First-principles data

* AgO (P42/mmc), r2SCAN-relaxed structure: r2SCAN + Boltzmann transport with a constant relaxation time (remark: this method missed its lab check on Hall coefficients for a constant mean free path) ordinary Hall effect (OHE) coefficient in a weak a-axis magnetic field at 295 K (negative for electrons) -3.42 ×10⁻¹⁰ m³/C, ordinary part of the weak-field Hall coefficient at 295 K for H//c (R_H < 0 if electron-like) 1.15 ×10⁻¹⁰ m³/C, orientationally averaged weak-field ordinary Hall coefficient at 295 K -1.90 ×10⁻¹⁰ m³/C
* SrIrP (P213), r2SCAN structure: r2SCAN + Boltzmann transport with a constant relaxation time (remark: this method missed its lab check on Hall coefficients for a constant mean free path) initial slope dρ_H/dB of the ordinary Hall resistivity at 295 K (negative if electron-like) 12.2 ×10⁻¹⁰ m³/C
* V3GeC (Cmcm), geometry optimized at the r²SCAN level, axis convention a < c < b: r2SCAN + spin-orbit coupling + Boltzmann transport with a constant mean free path (remark: the same calculation in r2SCAN missed its lab check; so anisotropic that a polycrystal's value can lie far from the mean) ordinary Hall effect (OHE) coefficient in a weak a-axis magnetic field at 295 K (negative for electrons) -0.672 ×10⁻¹⁰ m³/C, low-field ordinary Hall constant at 295 K for a field applied along the b direction (positive if hole-like) 0.037 ×10⁻¹⁰ m³/C, ordinary part of the weak-field Hall coefficient at 295 K for H//c (R_H < 0 if electron-like) -8.09 ×10⁻¹⁰ m³/C, orientationally averaged weak-field ordinary Hall coefficient at 295 K -2.91 ×10⁻¹⁰ m³/C
* LuPd2Si2 (I4/mmm), r2SCAN-relaxed structure: PBEsol + Boltzmann transport with a constant mean free path (remark: the same calculation in r2SCAN missed its lab check) ordinary Hall effect (OHE) coefficient in a weak a-axis magnetic field at 295 K (negative for electrons) 1.45 ×10⁻¹⁰ m³/C, ordinary part of the weak-field Hall coefficient at 295 K for H//c (R_H < 0 if electron-like) -0.853 ×10⁻¹⁰ m³/C, orientationally averaged weak-field ordinary Hall coefficient at 295 K 0.681 ×10⁻¹⁰ m³/C